- zinc-blende boron phosphide: r²SCAN nearest-neighbor B–P distance (4 P atoms) 1.96 Å, B–P stretching force constant for the 4 nearest P neighbors 9.3 eV/Å²